DD-PBE0 on r2SCAN geometries gives an added Al atom in a-La$_2$Si$_2$O$_7$ (charge q = +3, E$_F$ − E$_{VBM}$ = E$_g$/2, mean of the per-cell minimum-energy sites) (remark: not checked against measurements; a learned potential made the glass) a solution energy with a gas-phase Al atom as reference of -7.15 eV.

r2SCAN+rVV10 on r2SCAN geometries predicts that an interstitial La in organosilicate glass (SiCOH) with CH$_2$ making up a quarter of the inter-silicon bridges (charge q = +1, E$_F$ − E$_{VBM}$ = E$_g$/2, mean of the per-cell minimum-energy sites) (remark: not checked against measurements; the glass is a bond-switching model) has a formation energy in the La-rich limit (bulk La reference) of -0.61 eV and a solution energy with a gas-phase La atom as reference of -4.82 eV.

rev-vdW-DF2 on r2SCAN+rVV10 geometries predicts that one Ne atom in hydrogenated amorphous silicon carbide (SiC:H) with 42% H (modelled as Si40C44H60) (at one cell's lowest site, centred 2.13 Å from the nearest atom of the undisturbed glass, closest contact Ne to H 2.15 Å) (remark: not checked against measurements; the glass is a bond-switching model) has a solution energy E$_{sol}$ (gas-phase reference, negative = bound) of 0.06 eV.

PBEsol on r2SCAN geometries predicts that Ta on Ru's site in RuAl (Pm-3m) (remark: not checked against measurements) has a dissolution energy of Ta with elemental bulk Ta and Ru as reference states of 0.69 eV.

RPBE on r2SCAN geometries predicts that Ru at the Ni position (RuNi) in nickel monoaluminide (Pm$\bar{3}$m) (chemical-potential range limited by precipitation of the pure elements or by vacancies forming spontaneously, without other compounds as competing phases) (remark: not checked against measurements) has a dissolution energy of Ru from bulk Ru (Ni-rich) of 0.00 eV and a dissolution energy of Ru from bulk Ru (Al-rich) of -1.04 eV.

r²SCAN gives an interstitial Al atom in OSG (SiCOH) with two methyl groups per three Si atoms (charge q = +2, E$_F$ − E$_{VBM}$ = E$_g$/2, mean of the per-cell minimum-energy sites) (remark: not checked against measurements; the glass is a bond-switching model) a formation energy in the Al-rich limit (bulk Al reference) of 3.55 eV and a solution energy with a gas-phase Al atom as reference of -0.04 eV.

RPBE on r2SCAN geometries predicts that an added Ir atom in a-WN (atom relaxed after insertion at the largest voids, unweighted mean over sites) (remark: not checked against measurements; a learned potential made the glass; the glass settled further at some sites) has a formation energy in the Ir-rich limit (bulk Ir reference) of 1.06 eV.

RPBE on r2SCAN geometries gives an added Bi atom in a-Ta$_{36}$Si$_{14}$N$_{50}$ (atom relaxed after insertion at the largest voids, unweighted mean over sites) (remark: not checked against measurements; a learned potential made the glass; the glass settled further at some sites) a formation energy in the Bi-rich limit (bulk Bi reference) of 2.46 eV.

PBE0-D3(BJ) on r2SCAN+rVV10 geometries gives one NO molecule in hydrogenated amorphous silicon carbonitride (SiCN:H) with 21% H (modelled as Si46N32C26H28) (at one cell's lowest site, centred 2.15 Å from the nearest atom of the undisturbed glass, closest contact N to H 2.45 Å) (remark: not checked against measurements; the glass is a bond-switching model; bonds of the glass change; the search can miss sites where the gas takes an electron or reacts; for the intact gas, which may also react with the glass) a solution energy E$_{sol}$ (gas-phase reference, negative = bound) of -0.21 eV.

DD-PBE0 on r2SCAN geometries predicts that an added Ge atom in a-Si$_3$N$_4$ (charge q = +2, E$_F$ − E$_{VBM}$ = E$_g$/2, mean of the per-cell minimum-energy sites) (remark: not checked against measurements; a learned potential made the glass; the guest binds to a flaw of the glass in some cells) has a solution energy with a gas-phase Ge atom as reference of -1.08 eV.

PBEsol on r2SCAN geometries gives an extra Sn atom in amorphous SiOₓ with x = 1.5 (charge +2, Fermi level at mid-gap, mean over cells' lowest sites) (remark: not checked against measurements; the glass is a bond-switching model) a formation energy in the Sn-rich limit (bulk Sn reference) of 4.01 eV and a solution energy with a gas-phase Sn atom as reference of 0.44 eV.

r2SCAN+rVV10 gives one H2 molecule in amorphous AlN (at one cell's lowest site, centred 2.37 Å from the nearest atom of the undisturbed glass, closest contact H to N 2.21 Å) (remark: not checked against measurements; a learned potential made the glass; for the intact gas, which may also react with the glass) a solution energy E$_{sol}$ (gas-phase reference, negative = bound) of 0.14 eV and a zero-point vibrational energy (ZPVE) correction to the solution energy of 0.13 eV.

r²SCAN gives Cl at a vacancy trap on the Si sublattice of ruthenium monosilicide (Pm$\bar{3}$m) (Cl coordination: 8 Ru + 6 Si, incl. E$_f$ of the Si vacancy, μ_Cl from Cl$_2$(g), μ_Si from elemental Si) (remark: not checked against measurements) a heat of solution without zero-point correction of 4.15 eV and a heat of solution with zero-point correction of 4.17 eV.

PBEsol on rescaled r2SCAN geometries gives interstitial H in Ti2N (P42/mnm) (most stable site, H next to 4 Ti, H taken from H2 gas) (remark: not checked against measurements) a heat of solution without zero-point correction of -0.64 eV and a ΔE$_{sol}$ (with r2SCAN ZPE correction) of -0.57 eV.

r2SCAN on r2SCAN+rVV10 geometries gives one CO molecule in amorphous phosphosilicate with a 1:8 phosphorus-to-silicon atom ratio (represented by Si$_{32}$P$_4$O$_{74}$) (min.-energy site, 1 cell, d(center–nearest atom) = 3.23 Å in pristine glass, min. contact d(C···O) = 3.14 Å) (remark: not checked against measurements; the glass is a bond-switching model) a solution energy E$_{sol}$ (gas-phase reference, negative = bound) of -0.12 eV.

PBEsol on rescaled r2SCAN geometries predicts that an I interstitial ($\mathrm{I_{i}}$) in iridium (Fm$\bar{3}$m) (lowest-energy site, I coordinated by 6 Ir, relative to gas-phase I2) (remark: not checked against measurements; the small cell strains the interstitial, raising its energy) has a heat of solution without zero-point correction of 12.63 eV and a ΔE$_{sol}$ (with r2SCAN ZPE correction) of 12.67 eV.

PBEsol on r2SCAN geometries gives an extra Mo atom in amorphous Si4O5N2 (charge +2, Fermi level at mid-gap, mean over cells' lowest sites) (remark: not checked against measurements; a learned potential made the glass) a formation energy in the Mo-rich limit (bulk Mo reference) of 5.47 eV and a solution energy with a gas-phase Mo atom as reference of -1.65 eV.

r2SCAN+rVV10 predicts that one N2 molecule in OSG network (SiCOH) of composition Si$_{22}$C$_{22}$O$_{33}$H$_{66}$ with as many CH3 groups as silicon atoms (min.-energy site, 1 cell, d(center–nearest atom) = 2.39 Å in pristine glass, min. contact d(N···H) = 2.76 Å) (remark: not checked against measurements; the glass is a bond-switching model) has a solution energy E$_{sol}$ (gas-phase reference, negative = bound) of -0.22 eV and a zero-point vibrational energy (ZPVE) correction to the solution energy of 0.03 eV.

PBEsol on rescaled r2SCAN geometries gives H at a vacancy trap on the Nb sublattice of diniobium nitride (P$\bar{3}$1m) (H neighboring 3 Nb and 1 N, vacancy creation included, reference states: H$_2$(g) for added H, elemental niobium for removed Nb) (remark: not checked against measurements) a heat of solution without zero-point correction of 2.61 eV and a ΔE$_{sol}$ (with r2SCAN ZPE correction) of 2.67 eV.

r2SCAN on r2SCAN+rVV10 geometries predicts that one Ne atom in vitreous TiO$_2$ (min.-energy site, 1 cell, d(center–nearest atom) = 2.58 Å in pristine glass, min. contact d(Ne···O) = 2.65 Å) (remark: not checked against measurements; a learned potential made the glass) has a solution energy E$_{sol}$ (gas-phase reference, negative = bound) of 0.09 eV.

PBEsol on r2SCAN geometries gives an extra Cu atom in phosphosilicate glass with one P to eight Si (charge q = +2, E$_F$ − E$_{VBM}$ = E$_g$/2, mean of the per-cell minimum-energy sites) (remark: not checked against measurements; the glass is a bond-switching model) a formation energy in the Cu-rich limit (bulk Cu reference) of 4.33 eV and a solution energy with a gas-phase Cu atom as reference of 0.26 eV.

rev-vdW-DF2 on r2SCAN+rVV10 geometries gives one H2 molecule in silicon oxycarbide (amorphous, 9 at% C, 0 at% H, model formula Si$_{42}$C$_{10}$O$_{64}$) (min.-energy site, 1 cell, d(center–nearest atom) = 2.92 Å in pristine glass, min. contact d(H···O) = 2.63 Å) (remark: not checked against measurements; the glass is a bond-switching model) a solution energy E$_{sol}$ (gas-phase reference, negative = bound) of -0.13 eV.

RPBE on rescaled r2SCAN geometries gives Br at a vacancy trap on the Al sublattice of copper dialuminide (I4/mcm) (Br coordinated by 6 Al and 4 Cu, vacancy formation energy included, Br from HBr releasing H$_2$, removed Al referenced to elemental Al) (remark: not checked against measurements) a heat of solution without zero-point correction of 2.40 eV and a ΔE$_{sol}$ (with r2SCAN ZPE correction) of 2.39 eV.

DD-PBE0 on r2SCAN geometries predicts that interstitial Mg in a-SiCN:H with 39 at.% H (charge q = +2, E$_F$ − E$_{VBM}$ = E$_g$/2, mean of the per-cell minimum-energy sites) (remark: not checked against measurements; the glass is a bond-switching model; the glass settled further in some cells) has a solution energy with a gas-phase Mg atom as reference of -0.34 eV.

r2SCAN+rVV10 predicts that one CO2 molecule in amorphous SiO2 of ordinary density, built by bond switching (at one cell's lowest site, centred 3.04 Å from the nearest atom of the undisturbed glass, closest contact C to O 3.04 Å) (remark: not checked against measurements; the glass is a bond-switching model) has a solution energy E$_{sol}$ (gas-phase reference, negative = bound) of -0.54 eV and a zero-point vibrational energy (ZPVE) correction to the solution energy of 0.02 eV.

PBEsol on rescaled r2SCAN geometries gives P at a vacancy trap on the Sc sublattice of scandium trialuminide (Pm$\bar{3}$m) (P coordination: 8 Al + 1 Sc, incl. E$_f$ of the Sc vacancy, μ_P from P2(g), μ_Sc from elemental Sc) (remark: not checked against measurements) a heat of solution without zero-point correction of 1.64 eV and a ΔE$_{sol}$ (with r2SCAN ZPE correction) of 1.66 eV.

RPBE on r2SCAN geometries gives Mo at a substitutional site (MoZr) in zirconium (P6$_3$/mmc) (remark: not checked against measurements) a Mo defect formation energy (reference: elemental bulk Mo) of 1.12 eV.

PBEsol on rescaled r2SCAN geometries predicts that O at a vacancy trap on the Ti sublattice of titanium aluminide (P4/mmm) (O coordination: 2 Al + 3 Ti, incl. E$_f$ of the Ti vacancy, μ_O from O$_2$(g), μ_Ti from elemental Ti) (remark: not checked against measurements; run without spin, though r2SCAN would give the crystal moments) has a heat of solution without zero-point correction of -2.19 eV and a ΔE$_{sol}$ (with r2SCAN ZPE correction) of -2.17 eV.

HSE06 on r2SCAN geometries gives an added K atom in a-Zn$_2$SiO$_4$ (charge q = +1, E$_F$ − E$_{VBM}$ = E$_g$/2, mean of the per-cell minimum-energy sites) (remark: not checked against measurements; a learned potential made the glass) a solution energy with a gas-phase K atom as reference of -3.25 eV.

PBEsol on rescaled RPBE geometries predicts that interstitial N in Ni (Fm-3m) (ferromagnetic, most stable site, N next to 6 Ni, N taken from N2 gas) (remark: the same calculation in RPBE missed its lab check on heats of solution) has a heat of solution without zero-point correction of 0.43 eV and an E$_{sol}$ incl. RPBE ZPE of 0.46 eV.

r²SCAN gives an extra La atom in amorphous SiO$_2$ with one OH group per six Si (charge q = +2, E$_F$ − E$_{VBM}$ = E$_g$/2, mean of the per-cell minimum-energy sites) (remark: not checked against measurements; the glass is a bond-switching model; charge or spin leaves the guest in some cells) a formation energy in the La-rich limit (bulk La reference) of -1.34 eV and a solution energy with a gas-phase La atom as reference of -5.27 eV.

PBEsol on r2SCAN geometries gives an interstitial Cd atom in OSG (SiCOH) with two methyl groups per three Si atoms (charge state q = 0, lowest-energy site per supercell, averaged over supercells) (remark: not checked against measurements; the glass is a bond-switching model) a formation energy in the Cd-rich limit (bulk Cd reference) of 1.17 eV and a solution energy with a gas-phase Cd atom as reference of -0.02 eV.